Calculated properties

Q: What does DD-RSH-CAM give for Ge on P's site in Ga3AlP4 (space group P-43m) (an ordered alloy) (remark: this method missed its lab check on levels)?
A: The free-to-bound emission linewidth at 300 K (electron capture in charge state 0) is 0.33 eV.

Q: What does HSE06 on r2SCAN geometries give for an O atom (bonded to 2 Ga and 2 Zn; 3.94 Å from the defect) at interstitial H (charge +1; as a hydroxyl; nearest metals Ga at 2.3 Å, Zn at 2.5 Å, Zn at 2.5 Å, Ga at 2.9 Å and Ga at 3.1 Å) in Ga-Zn-O in the amorphous phase (Ga:Zn at. ratio 2:1) (remark: such values missed their lab check; a learned potential made the glass)?
A: The NQCC C_Q for ¹⁷O is -3.55 MHz.

Task: estimate the PBEsol on HSE06 geometries result for nitrogen-site carbon adjacent to nitrogen-site oxygen in h-BN (space group #194) (at the measured lattice, charge +1, spin 1/2, about Cs symmetry, nucleus: B with 2 N at 1.43 Å and 1 C at 1.52 Å, 1.52 Å from the atom with the most spin).
Answer: isotropic component of the boron-11 hyperfine interaction -14.2 MHz, axial part b of the boron-11 hyperfine tensor (where A∥ = a + 2b) -1.45 MHz, e²qQ/h for ¹¹B 3.82 MHz and N↑ − N↓ in the atom's Voronoi cell 0.023 electrons

Q: What does HSE06 on r2SCAN geometries give for an extra Mn atom in porous organosilicate glass (SiCOH) with two methyl groups to three Si (mean over cells' lowest sites) (remark: not checked against measurements; the glass is a bond-switching model)?
A: The (2+/+) level relative to the valence band maximum is 3.30 eV and the (+/0) level relative to the valence band maximum is 3.83 eV.

Q: What does LAK with a full core hole on r2SCAN geometries give for an O atom (of a hydroxyl; neighbours Ga at 1.84 Å (which has 4 O), Ga at 1.89 Å (5 O); H at 1.044 Å; 1.04 Å from the defect) at interstitial H (charge +1; as a hydroxyl; nearest metals Ga at 2.3 Å, Ga at 2.4 Å, Zn at 2.4 Å, Ga at 2.7 Å and Ga at 2.8 Å) in amorphous Ga-Zn oxide (Ga:Zn = 5:1) (1 eV broadening, energy scale calibrated to ZnO's measured peak) (remark: not checked against measurements; a learned potential made the glass)?
A: The cross section at the 1st of 2 maxima in the O K-edge NEXAFS spectrum is 1.37 Mb and the O K-edge XAS peak cross-section (peak 2 of 2) is 1.22 Mb.

Task: estimate the DFT-r2SCAN result for an N vacancy near the interface of SiO2 on Si3N4 (model 2) (0.4 Å into the amorphous SiO2 from interface 2, at a site bonded to 3 Si, Fermi level at the VBM of amorphous Si3N4, against N2 molecules) (remark: one site in one model; the defect moves or rebonds away from this site; not checked against measurements).
Answer: formation energy of the 0 charge state 3.87 eV and formation energy of the -1 charge state 5.19 eV

Task: estimate the r2SCAN molecular dynamics result for the recoil ejection of Cu from the surface of initially bare Cu(111), then modified (added O: 4.6 per nm²) (kick along the outward normal to the Cu atom, which has 9 Cu-Cu and 1 Cu-O bonds to the surface and lies 1.10 Å below the highest atom, 0.66 nm² cell at 0 K) (remark: this method missed its lab check on differences between elements' cohesive energies; it probably has to squeeze past another atom).
Answer: min. recoil energy required for ejection 6.79 eV and ratio of threshold recoil energy to frozen-atom removal energy 1.31

Q: What does DFT-r2SCAN give for S trapped at a vacancy of N in Ti2N (space group P42/mnm) (S next to 6 Ti)?
A: The energy quantum of the softest of the three localised sulfur vibrations with the host held fixed is 49 meV, the second-lowest of the three local vibrational mode energies of S (host atoms fixed) is 58 meV and the highest of the three localised-mode energies of sulfur (frozen host) is 59 meV.

Task: estimate the TASK result for C_O-H complex near the a-HfO₂/a-InGaZn₄O₇ interface (z = 0.2 Å into amorphous HfO₂, with z = 0 at interface 1) (remark: one site in one model; one charge is only metastable; the passivant doesn't stay bonded at the defect; includes a wider rearrangement of the stack; the same calculation in HSE06 missed its lab check).
Answer: (+5/+4) charge transition level above the VBM of amorphous InGaZn₄O₇ 3.67 eV

Task: estimate the rev-vdW-DF2 result for the band of the antisymmetric C-H stretch of CH3 bonded to O (6 modes per cell) at the reacting site before the step O-Hf(OMe)3* → O-HfH(OMe)2* + H2C=O (earlier: Hf(OMe)4 monomer binds at O-H and loses OMe as MeOH) on α-cristobalite SiO₂(101) surface with 4.9 single silanol groups per nm² (cell area 1.6 nm²) (remark: such values missed their lab check in r2SCAN+rVV10).
Answer: intensity-weighted harmonic frequency ΣI_iω_i/ΣI_i 2975 cm-1

Q: What does DFT-r2SCAN give for Er-doped monoclinic ZrO₂ (P21/c) with Er on 6.25% of cation sites and charge-compensating vacancies on 1.56% of O sites (epitaxially strained to the (001) plane of the polar phase at 0% biaxial strain, in its own lowest-energy orientation, single Zr₃₀Er₂O₆₃ SQS) (remark: not checked against measurements)?
A: The ΔE vs. polar Pca21 film is -34.0 meV per formula unit.

Task: estimate the LAK on r2SCAN geometries result for an O atom (bonded to 2 In and 3 Zn; 3.29 Å from the defect) at interstitial H (charge -1; as H on metal; nearest metals In at 1.9 Å, In at 2.0 Å, Zn at 2.8 Å, In at 2.9 Å and Zn at 3.1 Å) in In-Zn-O in the amorphous phase (In:Zn at. ratio 1:2) (remark: such values missed their lab check; a learned potential made the glass; usually not the lowest form at this charge).
Answer: NQCC C_Q for ¹⁷O -2.82 MHz

Q: What does rev-vdW-DF2 give for the NH₃* + O* → NH₂* + OH* reaction on the tetragonal polymorph of MoSi₂, (110) surface, Mo/Si-terminated (remark: this method missed its lab check)?
A: The activation energy relative to the separately adsorbed reactants is 1.02 eV.

Task: estimate the rev-vdW-DF2//r2SCAN+rVV10 result for Ge(100)-(2×1):H (one H on each dimer atom) after adsorbing 2.3 HCl per nm² (1.28 nm² surface cell) (remark: a rebuilt layer, which a real surface needn't reach; r2SCAN+rVV10 missed its lab check on level shifts).
Answer: vacuum level offset between the modified and unmodified surfaces (modified minus unmodified), referenced to the bulk-like region of the slab 0.59 eV

Task: estimate the RPBE result for Ag (space group #225) (shear plane (111), shear direction [11̄0], remaining stresses zero) (remark: not checked against measurements; so low a stress is rough, and there may be a later peak).
Answer: shear strain (engineering) at peak stress 12.2 %

Task: estimate the DD-PBE0 on HSE06 geometries result for hafnium-site lanthanum adjacent to hafnium-site yttrium in zircon-type HfSiO₄ (charge 0, spin 1, about C1 symmetry, nucleus: La with 8 O at 2.29 to 2.48 Å, part of the defect, 4.84 Å from the atom with the most spin) (remark: the defect's images may have set the spin's place; the isotropic part lacks core polarization).
Answer: ¹³⁹La isotropic hyperfine coupling constant 24.2 MHz and lanthanum-139 axial hyperfine parameter b (with A∥ = a + 2b) 15.7 MHz

Task: estimate the r2SCAN ΔSCF on r2SCAN+rVV10 geometries result for a C atom (bonded to 3 H and N; C-N 1.46 Å) of intact adsorbed Sn(NMe2)4 on clean monoclinic HfO₂(1̄11) slab (adsorbed at an areal density of 0.76/nm²) (remark: not checked against measurements).
Answer: C 1s XPS peak shift in binding energy, referenced to the C site bonded to 3 H and N in the gas-phase TDMASn precursor -0.11 eV, initial-state term of the carbon 1s core-level shift (CLS), taking carbon bonded to 3 H and N in an isolated Sn[N(CH₃)₂]₄ molecule as zero 1.30 eV and final-state (screening) part of the C 1s shift relative to C bonded to 3 H and N in gaseous Sn(NMe2)4 -1.41 eV

Q: What does HSE06 on r2SCAN geometries give for Ga-site-doped GaN (P63mc, [Hf]/([Hf]+[Ga]) = 6.25%, N_Hf = 2.7×10²¹ cm⁻³) (neutral dopants in a periodic supercell, undoped r2SCAN lattice parameters, without SOC) (remark: not checked against measurements)?
A: The mean energy of the third-lowest Hf d level in the conduction band (above the valence band edge) is 6.07 eV, the bottom of the third-lowest Hf d level in the conduction band (above the valence band edge) is 5.90 eV, the top of the third-lowest Hf d level in the conduction band (above the valence band edge) is 6.39 eV, the filling of the third-lowest Hf d level in the conduction band is 0.0 % and the share on Hf of the third-lowest Hf d level in the conduction band is 52 %.

Q: What does RPBE//rev-vdW-DF2 give for the decomposition of SiF₄* to SiF₃* + F* over silicon-terminated NbSi₂(101̄2) with preadsorbed chlorine (5.2 atoms/nm²) (surface cell area 1.53 nm²)?
A: The reverse activation barrier from the separately adsorbed products is 1.67 eV, the transition-state energy relative to the gas-phase reactant is 1.62 eV and the change in transition-state energy from the clean surface, with both energies relative to the gas is 0.66 eV.

Q: What does optB88-vdW//rev-vdW-DF2 give for the reaction SiHCl3* → SiCl3* + H* on Si-terminated Mo3Si(110) precovered with 3.7 PF3 per nm² (1.35 nm² cell) (remark: the same calculation in rev-vdW-DF2 missed its lab check on clean surfaces' barriers; it binds differently on the clean surface; the clean surface's value is doubtful)?
A: The change in transition-state energy from the clean surface, with both energies relative to the gas is 0.31 eV.

Task: estimate the rev-vdW-DF2 result for the band of the N-H stretch of NH bonded to three Al (one mode per cell) at the reacting site before the step N-H* + N-Hf(NH2)3* → (N)2Hf(NH2)2* + NH3 (earlier: HfCl4 binds at N-H and loses Cl as HCl, then NH3 replaces the grafted group's Cl with NH2, releasing HCl (three times)) on AlN(101̄0) slab with a single H adsorbed on every top-layer N and a single NH₂ on every top-layer Al (cell area 0.9 nm²).
Answer: mean bond length ⟨r⟩ of the stretching bonds 1.032 Å

Task: estimate the DFT-PBEsol result for ZrN (space group Fm-3m) (in uniaxial strain normal to (111), lateral lattice held).
Answer: tensile stress (true) at 1.2% extension 5.10 GPa, tensile stress (true) at 3% extension 12.3 GPa, tensile stress (true) at 6% extension 23.2 GPa, tensile stress (true) at 9% extension 33.0 GPa, tensile stress (true) at 12% extension 41.6 GPa and tensile stress (true) at 15% extension 49.2 GPa

Q: What does r2SCAN+rVV10 give for polar orthorhombic Hf₀.₅Zr₀.₅O₂ (space group Pca2_1) with 6.25% of the cations replaced by Ca and 12.5% by Ta (zero stress, one Hf₁₃Zr₁₃Ta₄Ca₂O₆₄ SQS supercell, coherent switching path through the t-phase) (remark: not checked against measurements; the tetragonal structure is distorted)?
A: The energy barrier for polarization reversal is 52.5 meV per formula unit, the energy of the switched state relative to the initial state, with the dopant sites unchanged is -14.8 meV per formula unit and the switched charge density along c divided by two (Ps) is 53.0 μC cm⁻².

Q: What does DD-r2SCAN give for Cu on Ga's site next to Si on As's site in zinc-blende GaAs (space group F-43m) (in its lowest form at each charge) (remark: the pair may not be bound)?
A: The charge-state -2 relaxation volume, Fermi level pinned to the valence band edge is -4.9 Å^3, the ΔV_rel (q = -2, EF = EC) is -41.4 Å^3, the dE_f/dε_∥ ((001) biaxial strain, tension positive, charge state -2, EF = E_VBM) is 26 meV/%, the strain derivative of the defect formation energy for uniaxial stress along [110] (tensile strain positive), charge state -2, EF at the VBM, minimum over defect orientations is -11 meV/% and the upper limit over orientations of the formation energy vs. tensile strain slope, uniaxial stress along [110], charge -2, Fermi energy at the valence band edge is 36 meV/%.